Computed values

Crystal; System; Functional; Remark; Result
CH3CH* + O* → CH3C* + OH* step on the (100) surface of Ir; -; RPBE//rev-vdW-DF2; a lower minimum lies just before the saddle; reaction barrier referenced to the separately adsorbed reactants 0.42 eV
step CH3OH* + Cl* → CH3O* + HCl* on Mo(110) with a preadsorbed Cl coverage of 8.9 nm⁻²; surface cell area 1.12 nm²; RPBE//rev-vdW-DF2; the saddle has no imaginary mode on a rigid slab; reaction barrier referenced to the separately adsorbed reactants 1.22 eV
reaction Ru(C2H5)Cp(CO)2* + O* → Ru(C2H5)(CO)2* + cyclo[CH(O)CHCHCHCH]* on Ru(0001) precovered with 5.0 O per nm²; surface cell area 1.59 nm²; RPBE//rev-vdW-DF2; "the barrier may be too high, as the path starts above the reactants' lowest state; only an estimate, as no saddle converged"; reaction barrier referenced to the separately adsorbed reactants 2.27 eV
MoI4* + SiH3* → MoI3* + SiH3I* on the Mo/Si-terminated tetragonal MoSi2(110) surface; -; RPBE//rev-vdW-DF2; -; reaction barrier referenced to the separately adsorbed reactants 0.59 eV
reaction Ni(tmeda)(C2H5)Cl* + H* → Ni(tmeda)Cl* + C2H6* on Al-terminated NiAl(100); tmeda: tetramethylethylenediamine; r²SCAN+rVV10//rev-vdW-DF2; "the same calculation in rev-vdW-DF2 missed its lab check; a bond is so stretched that an adsorbate may be little more than its pieces; a pose with a barely broken bond is lower; an earlier saddle may be higher; the top lies below the separated reactants or products"; reaction barrier referenced to the separately adsorbed reactants -0.28 eV
elementary step AlH(CH3)2Cl(ads) + Cu(ads) → AlH(CH3)Cl(ads) + Cu(CH3)(ads) on η2-CuAl(001) (Al/Cu termination, axes b < c < a); -; RPBE//rev-vdW-DF2; "the saddle is only one stage's, and another may be higher; DFT didn't follow the whole path"; reaction barrier referenced to the separately adsorbed reactants 0.85 eV
reaction Pt(CH3)2(cod)* + H* → Pt(CH3)(cod)* + CH4* on Pt(111); cod: 1,5-cyclooctadiene; rev-vdW-DF2; this method missed its lab check; reaction barrier referenced to the separately adsorbed reactants 0.82 eV
*HfNI3 + *H → *HfNI2 + *HI on the mixed Hf/N-terminated HfN(100) surface; -; rev-vdW-DF2; "this method missed its lab check; freeing the products takes more than this barrier; a much lower path may exist; the path's real top is probably higher; only an estimate, as no saddle converged; a reactant or product has no intact minimum"; reaction barrier referenced to the separately adsorbed reactants 2.43 eV
reaction ZrCpCl3* + Al(CH3)3* → Al(CH3)3Cl* + ZrCpCl2* on Al-terminated D023-ZrAl3(110); -; RPBE//rev-vdW-DF2; only an estimate, as no saddle converged; reaction barrier referenced to the separately adsorbed reactants 0.76 eV
Si3H8* + F* → SiH3SiH2SiH2* + HF* on the Si-terminated (021) surface of ZrSi2, indexed with axes c < a < b; -; optB88-vdW//rev-vdW-DF2; "the same calculation in rev-vdW-DF2 missed its lab check; an adsorbed state has a lower form, perhaps behind a barrier; a pose with a barely broken bond is lower; the path may rise further; a lower path, on which other bonds change too, may exist; only an estimate, as no saddle converged"; reaction barrier referenced to the separately adsorbed reactants 0.88 eV
HCl* + O* → OH* + Cl* on the mixed silicon–titanium-terminated (0001) surface of Ti5Si3; -; r²SCAN+rVV10//rev-vdW-DF2; "the same calculation in rev-vdW-DF2 missed its lab check; run without spin, with rev-vdW-DF2's change with spin added; the program warned about an electronic state; an adsorbed atom has sunk below the surface"; reaction barrier referenced to the separately adsorbed reactants 0.27 eV
reaction Ti(NH2)Cp2* + H* → Ti(NH2)(Cp)* + CpH* on N/Ti-terminated TiN(100); -; RPBE//rev-vdW-DF2; "the saddle is only one stage's, and another may be higher; the barrier may be far too high, as the path may not begin at the reactant's lowest pose; DFT didn't follow the whole path"; reaction barrier referenced to the separately adsorbed reactants 1.13 eV
reaction of adsorbed HCl with adsorbed O to form adsorbed OH and adsorbed Cl on nickel (111); -; r²SCAN+rVV10//rev-vdW-DF2; "the same calculation in rev-vdW-DF2 missed its lab check; the path may rise further; only an estimate, as no saddle converged; the top lies below the separated reactants or products"; reaction barrier referenced to the separately adsorbed reactants -0.17 eV
HfSi(210) surface step from HfBr2* + H* to HfBr* + HBr* (reaction on the Si-terminated slab, bulk cell b < c < a); -; rev-vdW-DF2; "this method missed its lab check; the saddle is mainly another motion than the bond's breaking"; reaction barrier referenced to the separately adsorbed reactants 2.71 eV
adsorbed H2 reacting with adsorbed Cl to give adsorbed HCl plus adsorbed H on the Al/Ir-terminated (110) surface of IrAl precovered with 7.8 Cl per nm²; surface cell area 1.02 nm²; r²SCAN+rVV10//rev-vdW-DF2; "the same calculation in rev-vdW-DF2 missed its lab check on clean surfaces' barriers; the layer rearranges into a higher form than its reference, and a lower one may exist"; "reaction barrier referenced to the separately adsorbed reactants 0.90 eV; E_a of the reverse step, with the products adsorbed apart as the reference 1.57 eV"
the reaction AlH(CH3)2Cl* + TiCl3* → Ti(CH3)Cl3* + AlH(CH3)Cl* on Al-terminated Al3Ti(110); -; RPBE//rev-vdW-DF2; a lower path, on which other bonds change too, may exist; reaction barrier referenced to the separately adsorbed reactants 0.97 eV
the reaction MoI4* + Si* → MoI3* + SiI* on Si-terminated Mo3Si(110) precovered with 17.7 Si per nm²; 1.35 nm² cell; r²SCAN+rVV10//rev-vdW-DF2; "the same calculation in rev-vdW-DF2 missed its lab check on clean surfaces' barriers; the surface itself rearranges; the search may have missed a lower arrangement of the layer; the path may rise further; only an estimate, as no saddle converged"; "reaction barrier referenced to the separately adsorbed reactants 0.70 eV; E_a of the reverse step, with the products adsorbed apart as the reference 2.30 eV"
reaction Rh(EtCp)(chd)* + O* → Rh(cyclo[C(CHCH3)CHCHCHCH])(chd)* + OH* on Rh(111) precovered with 7.6 O per nm²; 1.57 nm² cell, chd: 1,3-cyclohexadiene; rev-vdW-DF2; "this method missed its lab check on clean surfaces' barriers; the layer rearranges into a lower form than its reference; includes a transfer of charge that depends on the cell, and is probably overstated; the layer has a lower arrangement that the search missed; the search may have missed a lower arrangement of the layer"; reaction barrier referenced to the separately adsorbed reactants 0.91 eV
reaction WO2Cl2* + H* → WO2Cl* + HCl* on Si-terminated tetragonal WSi2(112) precovered with 7.2 H per nm²; surface cell area 1.24 nm²; RPBE//rev-vdW-DF2; the layer rearranges into a higher form than its reference, and a lower one may exist; "reaction barrier referenced to the separately adsorbed reactants 1.69 eV; change in transition-state energy from the clean surface, with both energies relative to the gas 0.53 eV"
the reaction Ti(Cp)* + H* → Ti* + CpH* on Si/Ti-terminated C54-TiSi2(131) (axes a < b < c); -; rev-vdW-DF2; "this method missed its lab check; only an estimate, as no saddle converged"; reaction barrier referenced to the separately adsorbed reactants 2.53 eV
MoNI3* + H* → MoNI2* + HI* on the Mo/N-terminated β-Mo2N(001) surface; -; optB88-vdW//rev-vdW-DF2; "the same calculation in rev-vdW-DF2 missed its lab check; the program warned about an electronic state; the barrier may be far too high, as the path may not begin at the reactant's lowest pose; the path's real top is probably higher; probably too high; only an estimate, as no saddle converged"; reaction barrier referenced to the separately adsorbed reactants 2.26 eV
Langmuir–Hinshelwood reaction of Ta(NH2)I3* with H* yielding Ta(NH2)I2* and HI* on N-terminated epsilon-TaN(10-11); -; r²SCAN+rVV10//rev-vdW-DF2; "the same calculation in rev-vdW-DF2 missed its lab check; the path's real top is probably higher; only an estimate, as no saddle converged"; reaction barrier referenced to the separately adsorbed reactants 2.23 eV